Relaxed structures from a DFT study of P substituting for Mo at the coincidence interface of tetragonal MoSi2(110) with Si-terminated 3C-SiC(111)

They can include metastable forms and reference structures, such as a clean host or a free molecule. Learned potentials proposed many of the starting structures, and made any amorphous part.

A periodic cell (C36Mo23PSi84), relaxed in r2SCAN with the first 30 atoms held:
144
Lattice="9.0347 0 0 4.4959 7.8367 0 -0.4958 0.0552 24.0466" pbc="T T T"
Si 1.462 2.623 20.817
Si 4.448 2.596 20.824
Si 2.939 5.212 20.77
Si 4.48 7.847 20.835
Si 7.48 7.832 20.814
Si 10.461 7.825 20.773
Si 7.458 2.603 20.939
Si 5.952 5.205 20.933
Si 8.965 5.215 20.911
C 11.989 6.964 21.324
C 2.941 1.724 21.387
C 5.919 1.68 21.503
C 4.384 4.33 21.497
C 7.455 4.339 21.492
C 10.521 4.354 21.494
C 8.992 6.992 21.493
C 9.02 1.738 21.565
C 5.98 6.989 21.563
Si 11.907 6.914 23.203
Si 2.877 1.684 23.277
Si 9.576 2.962 23.502
Mo 2.838 4.301 23.549
Si 7.32 6.858 23.499
Mo 5.127 0.347 23.55
Mo 0.604 0.367 23.583
Si 7.329 1.659 23.645
Si 5.136 2.99 23.623
Si 5.071 5.556 23.643
Mo 7.377 4.29 23.733
Si 9.638 5.598 23.667
Si 2.215 0.95 1.697
Si 2.242 3.568 1.727
Si 4.49 7.5 1.705
Si 8.996 7.507 1.728
Si 6.732 0.927 1.761
Mo 4.479 2.261 1.77
Mo 9.006 2.266 1.799
Si 6.745 3.573 1.823
Si 4.443 4.879 1.761
Si 8.996 4.877 1.817
Mo 6.735 6.185 1.799
Mo 11.258 6.187 1.797
Mo 1.112 0.299 4.024
Mo 5.628 0.306 4.025
Si 3.372 1.612 3.999
Si 7.896 1.614 4.011
Si 5.602 2.905 4.015
Si 10.128 2.908 4.019
Mo 3.358 4.218 4.025
Mo 7.874 4.225 4.048
Si 5.623 5.535 4.014
Si 10.15 5.539 4.013
Si 7.859 6.83 4.014
Si 12.38 6.83 4.021
Si 2.231 0.948 6.262
Si 6.764 0.953 6.287
Mo 4.501 2.258 6.26
Mo 9.015 2.263 6.268
Si 2.245 3.572 6.271
Si 6.772 3.572 6.285
Si 4.481 4.866 6.275
Si 9.008 4.865 6.299
Mo 6.753 6.174 6.287
Mo 11.263 6.178 6.264
Si 4.491 7.491 6.274
Si 9.018 7.488 6.262
Mo 1.114 0.282 8.506
Mo 5.652 0.296 8.491
Si 3.347 1.622 8.5
Si 5.656 2.918 8.507
Si 10.119 2.887 8.509
Mo 3.361 4.218 8.498
Si 5.65 5.538 8.538
Si 7.888 6.831 8.521
Si 12.4 6.824 8.545
Si 7.945 1.628 8.621
Mo 7.897 4.221 8.584
Si 10.161 5.499 8.589
Mo 4.528 2.28 10.592
Si 2.395 0.885 10.739
Si 6.701 0.903 10.712
Si 4.653 4.884 10.693
Mo 11.3 6.17 10.722
Si 9.058 7.542 10.733
Mo 6.749 6.236 10.783
Si 6.855 3.37 10.932
Si 2.564 3.73 10.872
Si 8.991 5.06 10.929
Si 4.479 7.487 10.921
P 9.856 2.452 11.26
Si 4.428 2.579 13.129
Si 2.892 5.242 13.214
Si 5.993 5.289 13.231
Si 7.374 7.751 13.225
Si 10.475 7.801 13.232
Si 7.421 2.69 13.277
Si 8.948 5.174 13.305
Si 4.432 7.846 13.319
Si 1.407 2.607 13.398
C 4.444 4.354 13.803
C 2.932 1.694 13.858
C 5.947 1.727 13.857
C 8.906 1.756 13.945
C 8.943 6.951 13.853
C 11.963 6.969 13.936
C 7.44 4.382 13.988
C 10.466 4.351 13.961
C 5.903 6.978 14.003
Si 4.447 4.352 15.738
Si 2.942 1.721 15.758
Si 5.957 1.736 15.769
Si 8.942 1.745 15.832
Si 10.462 4.349 15.825
Si 7.449 4.359 15.839
Si 5.931 6.968 15.847
Si 8.946 6.959 15.779
Si 11.965 6.963 15.819
C 1.436 0.882 16.438
C 4.448 0.864 16.398
C 7.451 0.867 16.45
C 2.948 3.465 16.394
C 5.942 3.476 16.432
C 4.432 6.078 16.441
C 10.449 6.092 16.427
C 8.952 3.484 16.472
C 7.448 6.097 16.466
Si 1.449 0.875 18.312
Si 4.454 0.863 18.288
Si 7.467 0.866 18.329
Si 2.948 3.472 18.285
Si 5.953 3.477 18.339
Si 4.442 6.084 18.321
Si 10.452 6.086 18.306
Si 8.95 3.481 18.358
Si 7.451 6.08 18.352
C 1.434 2.615 18.944
C 4.449 2.6 18.938
C 2.93 5.21 18.902
C 4.453 7.838 18.948
C 7.448 7.825 18.941
C 10.451 7.828 18.909
C 7.454 2.589 19.009
C 5.933 5.22 19.003
C 8.965 5.222 18.999

A periodic cell (C36Mo23PSi84), relaxed in r2SCAN with the first 30 atoms held:
144
Lattice="9.0347 0 0 4.4959 7.8367 0 -0.4958 0.0552 24.0466" pbc="T T T"
Si 1.462 2.623 20.817
Si 4.448 2.596 20.824
Si 2.939 5.212 20.77
Si 4.48 7.847 20.835
Si 7.48 7.832 20.814
Si 10.461 7.825 20.773
Si 7.458 2.603 20.939
Si 5.952 5.205 20.933
Si 8.965 5.215 20.911
C 11.989 6.964 21.324
C 2.941 1.724 21.387
C 5.919 1.68 21.503
C 4.384 4.33 21.497
C 7.455 4.339 21.492
C 10.521 4.354 21.494
C 8.992 6.992 21.493
C 9.02 1.738 21.565
C 5.98 6.989 21.563
Si 11.907 6.914 23.203
Si 2.877 1.684 23.277
Si 9.576 2.962 23.502
Mo 2.838 4.301 23.549
Si 7.32 6.858 23.499
Mo 5.127 0.347 23.55
Mo 0.604 0.367 23.583
Si 7.329 1.659 23.645
Si 5.136 2.99 23.623
Si 5.071 5.556 23.643
Mo 7.377 4.29 23.733
Si 9.638 5.598 23.667
Si 2.221 0.937 1.699
Si 2.249 3.554 1.728
Si 4.498 7.488 1.704
Si 9.004 7.494 1.726
Si 6.739 0.914 1.763
Mo 4.486 2.248 1.773
Mo 9.012 2.253 1.802
Si 6.753 3.56 1.82
Si 4.45 4.864 1.763
Si 9.003 4.864 1.817
Mo 6.741 6.172 1.802
Mo 11.266 6.173 1.8
Mo 1.124 0.282 4.029
Mo 5.639 0.28 4.029
Si 3.386 1.588 4.006
Si 7.912 1.589 4.016
Si 5.614 2.877 4.011
Si 10.145 2.882 4.019
Mo 3.373 4.193 4.031
Si 5.64 5.512 4.018
Si 10.167 5.514 4.014
Si 7.874 6.805 4.008
Si 12.396 6.806 4.017
Mo 7.894 4.193 4.053
Si 2.252 0.906 6.269
Si 6.775 0.909 6.264
Mo 4.518 2.221 6.268
Mo 9.043 2.216 6.303
Si 2.269 3.536 6.286
Si 6.785 3.533 6.279
Si 4.501 4.83 6.271
Si 9.026 4.833 6.285
Mo 6.767 6.147 6.272
Mo 11.292 6.143 6.269
Si 9.027 7.448 6.284
Si 4.52 7.452 6.282
Mo 5.682 0.252 8.492
Si 3.39 1.546 8.498
Si 7.928 1.562 8.544
Si 5.661 2.893 8.527
Mo 3.403 4.17 8.527
Mo 7.94 4.165 8.52
Si 5.689 5.489 8.486
Si 10.185 5.476 8.539
Mo 1.147 0.251 8.583
Si 10.15 2.842 8.582
Si 7.859 6.746 8.606
Si 12.448 6.757 8.561
Mo 4.506 2.194 10.612
Si 9.098 7.445 10.643
Mo 11.311 6.105 10.698
Si 6.715 0.86 10.761
Si 2.197 3.384 10.781
Si 6.76 3.353 10.791
Si 2.393 0.722 10.877
Mo 8.991 2.22 10.89
Si 4.254 4.625 10.876
Si 9.05 4.887 10.87
Si 4.428 7.499 10.876
P 6.218 5.536 11.298
Si 2.828 0.081 13.223
Si 4.432 2.606 13.152
Si 8.893 5.212 13.241
Si 2.872 5.28 13.207
Si 10.459 7.832 13.191
Si 7.49 2.642 13.267
Si 1.375 2.658 13.27
Si 4.43 7.855 13.314
Si 5.913 5.248 13.44
C 5.963 1.748 13.849
C 8.886 7.004 13.76
C 2.905 1.798 13.888
C 4.38 4.356 13.892
C 10.42 4.393 13.904
C 11.949 7.002 13.923
C 8.959 1.752 13.975
C 7.432 4.358 13.975
C 5.914 7.004 13.991
Si 8.921 6.987 15.735
Si 2.923 1.77 15.765
Si 5.958 1.754 15.765
Si 8.961 1.756 15.849
Si 4.41 4.359 15.791
Si 7.444 4.357 15.837
Si 10.439 4.37 15.79
Si 5.928 6.996 15.849
Si 11.956 6.989 15.808
C 4.435 0.887 16.374
C 7.452 0.888 16.448
C 2.911 3.495 16.421
C 5.93 3.49 16.439
C 4.424 6.104 16.44
C 7.442 6.106 16.441
C 10.428 6.117 16.39
C 1.442 0.897 16.456
C 8.948 3.498 16.47
Si 1.448 0.883 18.323
Si 4.448 0.874 18.276
Si 7.463 0.878 18.328
Si 2.929 3.487 18.298
Si 5.947 3.485 18.344
Si 4.435 6.1 18.323
Si 7.447 6.088 18.343
Si 10.441 6.1 18.289
Si 8.945 3.491 18.359
C 4.438 2.61 18.934
C 2.92 5.227 18.898
C 4.449 7.849 18.949
C 7.448 7.831 18.937
C 10.445 7.839 18.899
C 1.425 2.622 18.95
C 7.45 2.598 19.008
C 5.928 5.231 18.997
C 8.961 5.232 18.991

A periodic cell (C36Mo23PSi84), relaxed in r2SCAN with the first 30 atoms held:
144
Lattice="9.0347 0 0 4.4959 7.8367 0 -0.4958 0.0552 24.0466" pbc="T T T"
Si 1.462 2.623 20.817
Si 4.448 2.596 20.824
Si 2.939 5.212 20.77
Si 4.48 7.847 20.835
Si 7.48 7.832 20.814
Si 10.461 7.825 20.773
Si 7.458 2.603 20.939
Si 5.952 5.205 20.933
Si 8.965 5.215 20.911
C 11.989 6.964 21.324
C 2.941 1.724 21.387
C 5.919 1.68 21.503
C 4.384 4.33 21.497
C 7.455 4.339 21.492
C 10.521 4.354 21.494
C 8.992 6.992 21.493
C 9.02 1.738 21.565
C 5.98 6.989 21.563
Si 11.907 6.914 23.203
Si 2.877 1.684 23.277
Si 9.576 2.962 23.502
Mo 2.838 4.301 23.549
Si 7.32 6.858 23.499
Mo 5.127 0.347 23.55
Mo 0.604 0.367 23.583
Si 7.329 1.659 23.645
Si 5.136 2.99 23.623
Si 5.071 5.556 23.643
Mo 7.377 4.29 23.733
Si 9.638 5.598 23.667
Si 2.202 0.96 1.698
Si 2.232 3.58 1.73
Si 4.479 7.511 1.703
Si 8.984 7.519 1.727
Si 6.717 0.939 1.765
Mo 4.467 2.272 1.782
Mo 8.994 2.275 1.814
Si 6.735 3.586 1.822
Si 4.428 4.887 1.765
Si 8.982 4.887 1.817
Mo 6.721 6.195 1.812
Mo 11.243 6.198 1.809
Mo 5.601 0.332 4.045
Si 3.35 1.637 4.005
Si 7.877 1.639 4.021
Si 5.575 2.925 4.018
Si 10.109 2.93 4.027
Mo 3.338 4.235 4.047
Si 5.599 5.555 4.016
Si 10.132 5.562 4.011
Si 12.354 6.849 4.02
Si 7.832 6.851 4.019
Mo 1.087 0.323 4.05
Mo 7.855 4.245 4.072
Si 2.188 0.977 6.275
Si 6.73 0.984 6.265
Mo 4.461 2.3 6.312
Mo 8.995 2.289 6.311
Si 2.217 3.609 6.302
Si 6.742 3.608 6.296
Si 4.444 4.894 6.288
Si 8.974 4.896 6.301
Mo 6.706 6.21 6.306
Mo 11.236 6.203 6.286
Si 4.465 7.522 6.285
Si 8.978 7.519 6.262
Mo 5.618 0.333 8.495
Si 3.322 1.622 8.503
Si 5.627 2.947 8.519
Si 10.101 5.604 8.547
Si 7.826 6.86 8.505
Si 12.311 6.89 8.49
Mo 1.031 0.311 8.605
Si 7.865 1.653 8.574
Si 10.095 2.949 8.602
Mo 3.308 4.295 8.622
Mo 7.883 4.264 8.574
Si 5.601 5.562 8.573
Mo 4.507 2.248 10.598
Si 9.001 7.478 10.639
Si 2.31 0.852 10.81
Si 6.638 0.854 10.842
Mo 9.083 2.306 10.838
Si 2.292 3.288 10.831
Si 6.838 3.43 10.822
Si 4.792 4.677 10.804
Mo 6.728 6.147 10.765
Si 8.941 4.984 10.953
P 11.825 5.603 10.963
Si 4.58 7.542 10.995
Si 4.465 2.565 13.132
Si 6.009 0.031 13.193
Si 1.401 2.56 13.235
Si 6.035 5.253 13.223
Si 7.402 7.756 13.223
Si 7.53 2.62 13.281
Si 2.956 5.18 13.322
Si 8.99 5.175 13.282
Si 4.46 7.792 13.34
C 2.946 1.697 13.83
C 4.496 4.326 13.834
C 8.984 6.958 13.81
C 5.993 1.749 13.875
C 10.493 4.303 13.912
C 11.958 6.934 13.888
C 8.976 1.693 13.982
C 7.493 4.342 13.951
C 5.948 6.943 13.998
Si 2.955 1.713 15.739
Si 5.983 1.732 15.772
Si 8.985 1.716 15.847
Si 4.48 4.331 15.764
Si 7.479 4.335 15.818
Si 10.483 4.318 15.799
Si 5.961 6.948 15.845
Si 11.972 6.944 15.804
Si 8.969 6.951 15.754
C 7.474 0.847 16.439
C 1.47 0.858 16.446
C 4.466 0.855 16.378
C 2.968 3.451 16.389
C 5.975 3.466 16.44
C 4.448 6.069 16.428
C 7.477 6.075 16.445
C 10.462 6.068 16.401
C 8.978 3.463 16.461
Si 1.467 0.862 18.316
Si 4.465 0.855 18.279
Si 7.479 0.853 18.325
Si 2.959 3.461 18.284
Si 5.97 3.47 18.344
Si 4.452 6.079 18.318
Si 7.467 6.068 18.344
Si 10.462 6.074 18.296
Si 8.966 3.47 18.353
C 1.446 2.605 18.94
C 4.461 2.593 18.933
C 2.94 5.202 18.894
C 4.465 7.83 18.944
C 7.464 7.813 18.936
C 10.46 7.818 18.898
C 7.468 2.579 19.003
C 5.945 5.215 18.996
C 8.977 5.212 18.992

A periodic cell (C36Mo23PSi84), relaxed in r2SCAN with the first 30 atoms held:
144
Lattice="9.0347 0 0 4.4959 7.8367 0 -0.4958 0.0552 24.0466" pbc="T T T"
Si 1.462 2.623 20.817
Si 4.448 2.596 20.824
Si 2.939 5.212 20.77
Si 4.48 7.847 20.835
Si 7.48 7.832 20.814
Si 10.461 7.825 20.773
Si 7.458 2.603 20.939
Si 5.952 5.205 20.933
Si 8.965 5.215 20.911
C 11.989 6.964 21.324
C 2.941 1.724 21.387
C 5.919 1.68 21.503
C 4.384 4.33 21.497
C 7.455 4.339 21.492
C 10.521 4.354 21.494
C 8.992 6.992 21.493
C 9.02 1.738 21.565
C 5.98 6.989 21.563
Si 11.907 6.914 23.203
Si 2.877 1.684 23.277
Si 9.576 2.962 23.502
Mo 2.838 4.301 23.549
Si 7.32 6.858 23.499
Mo 5.127 0.347 23.55
Mo 0.604 0.367 23.583
Si 7.329 1.659 23.645
Si 5.136 2.99 23.623
Si 5.071 5.556 23.643
Mo 7.377 4.29 23.733
Si 9.638 5.598 23.667
Si 2.188 0.965 1.692
Si 2.215 3.585 1.72
Si 4.464 7.516 1.697
Si 8.968 7.523 1.718
Si 6.704 0.943 1.755
Mo 4.451 2.277 1.765
Mo 8.978 2.28 1.799
Si 6.719 3.591 1.812
Si 4.415 4.895 1.753
Si 8.97 4.894 1.813
Mo 6.708 6.2 1.798
Mo 11.229 6.204 1.797
Mo 1.061 0.335 4.026
Mo 5.576 0.331 4.015
Si 3.319 1.643 3.981
Si 7.844 1.644 3.996
Si 5.546 2.933 4.004
Si 10.079 2.938 4.007
Mo 3.305 4.253 4.017
Mo 7.824 4.252 4.046
Si 5.571 5.568 3.994
Si 10.102 5.572 4.004
Si 7.807 6.862 4.006
Si 12.329 6.862 4.012
Si 6.685 0.994 6.241
Mo 4.425 2.3 6.239
Si 2.174 3.613 6.246
Si 4.413 4.917 6.241
Si 8.938 7.537 6.243
Si 2.164 0.997 6.285
Mo 8.939 2.306 6.269
Si 6.69 3.618 6.272
Si 8.924 4.91 6.274
Mo 6.673 6.223 6.268
Mo 11.193 6.228 6.285
Si 4.43 7.542 6.267
Si 5.494 2.946 8.444
Mo 5.562 0.344 8.481
Mo 1.031 0.364 8.532
Si 7.796 1.682 8.527
Si 10.024 2.955 8.478
Mo 3.268 4.288 8.455
Si 5.542 5.576 8.535
Si 7.763 6.874 8.465
Si 3.342 1.697 8.59
Mo 7.767 4.265 8.55
Si 10.057 5.578 8.558
Si 12.326 6.891 8.551
Si 2.031 3.686 10.582
Si 8.917 7.448 10.559
Si 6.732 0.939 10.72
Si 2.178 1.043 10.698
Si 4.398 5.043 10.704
Mo 11.223 6.23 10.734
Mo 8.937 2.386 10.771
Mo 6.696 6.276 10.759
Si 6.894 3.8 10.94
Si 8.987 5.013 11.028
Si 4.461 7.603 11.054
P 4.95 2.789 11.193
Si 1.431 2.576 13.225
Si 2.945 5.232 13.215
Si 6.07 5.26 13.229
Si 7.464 7.732 13.213
Si 4.577 2.62 13.347
Si 7.603 2.579 13.252
Si 9.02 5.166 13.333
Si 10.53 7.762 13.255
Si 4.489 7.784 13.374
C 3.013 1.706 13.764
C 6.066 1.69 13.89
C 10.532 4.297 13.923
C 4.511 4.385 13.863
C 9.001 6.931 13.89
C 9.042 1.685 14.002
C 7.511 4.31 13.955
C 5.998 6.948 14.008
C 12.011 6.931 13.98
Si 2.993 1.714 15.737
Si 6.029 1.71 15.799
Si 7.499 4.321 15.823
Si 10.511 4.314 15.801
Si 4.499 4.357 15.781
Si 8.991 6.935 15.791
Si 12.005 6.939 15.845
Si 9.025 1.718 15.857
Si 5.998 6.946 15.855
C 1.512 0.859 16.446
C 4.495 0.85 16.387
C 2.996 3.45 16.39
C 5.991 3.457 16.441
C 10.489 6.059 16.428
C 7.516 0.847 16.468
C 9.003 3.462 16.472
C 4.486 6.077 16.461
C 7.499 6.06 16.466
Si 1.49 0.863 18.319
Si 4.481 0.854 18.286
Si 7.5 0.856 18.34
Si 2.975 3.46 18.287
Si 5.984 3.466 18.348
Si 4.474 6.079 18.335
Si 10.477 6.068 18.308
Si 8.98 3.47 18.358
Si 7.481 6.06 18.355
C 1.461 2.604 18.942
C 4.473 2.591 18.937
C 2.957 5.2 18.901
C 7.479 7.809 18.941
C 10.476 7.816 18.903
C 7.481 2.579 19.012
C 5.959 5.21 19.007
C 8.991 5.209 19.003
C 4.485 7.832 18.952

A slab (C36Mo23PSi84, net moment 1.8 μB), relaxed in r2SCAN with the first 30 atoms held:
144
Lattice="9.0347 0 0 4.4959 7.8367 0 0 0 34.61" pbc="T T F"
Si 11.976 5.209 14.015
Si 10.463 7.821 14.015
Si 9.02 0.008 14.079
Si 4.449 2.593 14.068
Si 10.499 2.619 14.06
Si 7.482 7.828 14.06
Si 7.46 2.6 14.18
Si 5.953 5.201 14.18
Si 8.967 5.21 14.155
C 2.943 1.721 14.632
C 11.991 6.961 14.568
C 5.921 1.676 14.744
C 4.386 4.327 14.744
C 7.457 4.336 14.736
C 10.523 4.35 14.737
C 8.995 6.988 14.737
C 9.022 1.736 14.808
C 5.981 6.987 14.808
Si 11.908 6.913 16.448
Si 2.877 1.683 16.521
Si 9.576 2.962 16.745
Si 7.32 6.857 16.745
Mo 5.128 0.347 16.794
Mo 0.604 0.366 16.828
Mo 2.838 4.3 16.794
Si 7.329 1.659 16.888
Si 5.136 2.991 16.867
Si 5.072 5.556 16.888
Si 9.637 5.598 16.912
Mo 7.377 4.289 16.978
P 7.462 6.076 4.745
Si 4.493 2.591 6.438
Si 10.463 2.589 6.433
Si 11.988 5.238 6.449
Si 6.086 5.286 6.49
Si 8.846 5.285 6.486
Si 7.46 7.681 6.478
Si 7.471 2.627 6.569
Si 10.451 7.821 6.575
Si 13.509 7.815 6.559
C 2.96 1.681 6.974
C 4.502 4.367 6.998
C 10.435 4.366 6.985
C 8.983 1.734 7.131
C 11.98 6.956 7.131
C 5.969 1.735 7.152
C 5.946 6.963 7.246
C 8.977 6.963 7.242
C 7.467 4.328 7.251
Si 2.959 1.711 8.944
Si 5.968 1.737 9.049
Si 8.985 1.736 9.037
Si 10.457 4.349 8.961
Si 4.479 4.353 8.971
Si 11.979 6.951 9.037
Si 7.466 4.337 9.095
Si 5.954 6.958 9.088
Si 8.966 6.956 9.085
C 2.951 3.467 9.55
C 1.466 0.875 9.657
C 4.452 0.872 9.657
C 7.482 0.861 9.664
C 5.954 3.475 9.693
C 8.983 3.473 9.683
C 4.448 6.074 9.669
C 7.46 6.078 9.723
C 10.475 6.068 9.654
Si 1.466 0.87 11.544
Si 4.457 0.865 11.539
Si 2.951 3.469 11.495
Si 10.469 6.07 11.541
Si 7.483 0.86 11.559
Si 5.961 3.476 11.594
Si 8.97 3.475 11.584
Si 4.452 6.079 11.56
Si 7.458 6.069 11.605
C 11.978 5.2 12.135
C 10.462 7.821 12.135
C 4.449 2.603 12.174
C 7.468 2.585 12.238
C 10.483 2.609 12.171
C 8.978 5.213 12.235
C 7.457 7.818 12.184
C 13.501 7.834 12.179
C 5.939 5.217 12.252
Si 1.71 1.007 18.998
Si 10.774 3.627 19.027
Si 8.492 7.565 19.025
Si 13.022 7.559 19.004
Si 6.227 0.985 19.063
Mo 3.976 2.319 19.074
Mo 8.501 2.322 19.101
Si 6.242 3.631 19.12
Si 3.939 4.936 19.061
Si 8.491 4.934 19.116
Mo 6.23 6.242 19.102
Mo 10.752 6.244 19.102
Mo 0.598 0.368 21.335
Mo 5.112 0.364 21.343
Si 2.861 1.673 21.308
Si 7.384 1.675 21.324
Si 5.088 2.964 21.319
Si 9.618 2.968 21.326
Mo 2.849 4.28 21.343
Si 5.115 5.598 21.325
Si 9.64 5.6 21.315
Si 7.345 6.889 21.327
Si 11.87 6.891 21.324
Mo 7.367 4.278 21.357
Si 1.721 1.008 23.578
Si 6.232 1.01 23.584
Mo 3.979 2.322 23.595
Mo 8.499 2.323 23.612
Si 6.239 3.636 23.589
Si 10.765 3.635 23.586
Si 3.975 4.935 23.603
Si 8.485 4.937 23.589
Mo 6.229 6.242 23.585
Mo 10.749 6.242 23.596
Si 8.484 7.547 23.605
Si 13.014 7.549 23.583
Mo 0.601 0.361 25.836
Mo 7.362 4.285 25.835
Mo 5.096 0.351 25.853
Si 2.865 1.677 25.857
Si 7.381 1.676 25.879
Si 5.095 2.966 25.858
Si 9.616 2.97 25.879
Mo 2.867 4.294 25.853
Si 5.144 5.613 25.914
Si 9.634 5.595 25.859
Si 7.314 6.87 25.913
Si 11.862 6.888 25.857
Mo 3.978 2.32 28.015
Mo 8.496 2.327 28.019
Mo 10.75 6.242 28.015
Si 1.689 1.032 28.063
Si 6.197 0.992 28.134
Si 6.265 3.621 28.061
Si 10.798 3.657 28.134
Si 3.945 4.915 28.116
Si 8.483 4.905 28.062
Si 8.516 7.562 28.115
Si 13.007 7.587 28.063

A slab (C36Mo23PSi84, net moment 8.6 μB), relaxed in r2SCAN with the first 30 atoms held:
144
Lattice="9.0347 0 0 4.4959 7.8367 0 0 0 34.61" pbc="T T F"
Si 11.976 5.209 14.015
Si 10.463 7.821 14.015
Si 9.02 0.008 14.079
Si 4.449 2.593 14.068
Si 10.499 2.619 14.06
Si 7.482 7.828 14.06
Si 7.46 2.6 14.18
Si 5.953 5.201 14.18
Si 8.967 5.21 14.155
C 2.943 1.721 14.632
C 11.991 6.961 14.568
C 5.921 1.676 14.744
C 4.386 4.327 14.744
C 7.457 4.336 14.736
C 10.523 4.35 14.737
C 8.995 6.988 14.737
C 9.022 1.736 14.808
C 5.981 6.987 14.808
Si 11.908 6.913 16.448
Si 2.877 1.683 16.521
Si 9.576 2.962 16.745
Si 7.32 6.857 16.745
Mo 5.128 0.347 16.794
Mo 0.604 0.366 16.828
Mo 2.838 4.3 16.794
Si 7.329 1.659 16.888
Si 5.136 2.991 16.867
Si 5.072 5.556 16.888
Si 9.637 5.598 16.912
Mo 7.377 4.289 16.978
Si 4.469 2.605 6.505
Si 7.476 2.604 6.509
Si 10.484 2.603 6.497
Si 5.964 5.213 6.509
Si 8.971 5.212 6.506
Si 11.987 5.213 6.515
Si 7.46 7.823 6.497
Si 10.472 7.828 6.515
Si 13.486 7.827 6.512
C 2.959 1.731 7.111
C 5.972 1.733 7.138
C 8.983 1.733 7.133
C 4.461 4.343 7.138
C 7.469 4.342 7.14
C 10.478 4.341 7.129
C 5.959 6.955 7.133
C 8.965 6.954 7.129
C 11.98 6.955 7.132
Si 2.959 1.73 9.01
Si 5.973 1.734 9.038
Si 8.983 1.734 9.032
Si 4.462 4.343 9.038
Si 7.467 4.341 9.039
Si 10.475 4.339 9.028
Si 5.959 6.954 9.032
Si 8.961 6.951 9.028
Si 11.979 6.955 9.033
C 4.46 0.86 9.647
C 2.951 3.466 9.647
C 10.469 6.08 9.649
C 1.459 0.862 9.651
C 7.482 0.861 9.663
C 5.968 3.473 9.685
C 8.97 3.472 9.678
C 4.455 6.086 9.663
C 7.46 6.078 9.678
Si 1.461 0.863 11.542
Si 4.463 0.858 11.535
Si 2.951 3.469 11.535
Si 10.466 6.078 11.539
Si 7.483 0.861 11.558
Si 5.97 3.474 11.591
Si 8.961 3.474 11.582
Si 4.456 6.087 11.558
Si 7.458 6.069 11.582
C 11.978 5.209 12.14
C 10.464 7.823 12.14
C 4.457 2.598 12.178
C 7.468 2.582 12.243
C 10.475 2.604 12.176
C 5.942 5.218 12.243
C 8.975 5.215 12.227
C 7.457 7.815 12.176
C 13.499 7.835 12.183
Si 1.708 1.007 18.996
Si 10.773 3.626 19.023
Si 8.492 7.565 19.022
Si 13.022 7.559 19.001
Si 6.226 0.985 19.06
Mo 3.974 2.318 19.081
Mo 8.5 2.321 19.107
Si 6.242 3.631 19.116
Si 3.938 4.935 19.059
Si 8.49 4.933 19.114
Mo 6.229 6.243 19.107
Mo 10.752 6.244 19.108
Mo 5.113 0.363 21.349
Si 2.857 1.672 21.309
Si 7.385 1.674 21.321
Si 5.085 2.96 21.317
Si 9.618 2.966 21.323
Mo 2.848 4.279 21.349
Si 5.114 5.599 21.315
Si 9.643 5.599 21.314
Si 7.343 6.89 21.318
Si 11.871 6.893 21.326
Mo 0.597 0.367 21.35
Mo 7.364 4.28 21.365
Si 1.71 1.008 23.599
Si 6.235 1.007 23.585
Mo 3.971 2.313 23.608
Mo 8.498 2.322 23.621
Si 6.235 3.629 23.58
Si 10.765 3.63 23.587
Si 3.964 4.929 23.577
Si 8.491 4.936 23.579
Mo 6.226 6.245 23.604
Mo 10.759 6.244 23.608
Si 8.493 7.553 23.579
Si 13.018 7.557 23.603
Si 5.089 2.946 25.845
Mo 7.36 4.286 25.816
Si 5.128 5.563 25.825
Si 9.653 5.59 25.847
Si 7.363 6.858 25.824
Mo 0.612 0.339 25.932
Mo 5.096 0.341 25.852
Si 2.852 1.679 25.897
Si 7.376 1.68 25.863
Si 9.613 2.975 25.862
Mo 2.874 4.288 25.852
Si 11.866 6.899 25.897
Mo 3.969 2.312 28.027
Mo 8.45 2.405 27.998
Si 6.254 3.586 28.021
Si 8.518 4.898 28.022
Mo 10.76 6.246 28.027
Si 6.192 1.067 28.134
Si 10.734 3.697 28.133
P 5.893 6.821 28.079
Si 3.832 4.85 28.172
Si 8.627 7.627 28.172
Si 1.624 1.266 28.293
Si 12.834 7.758 28.292
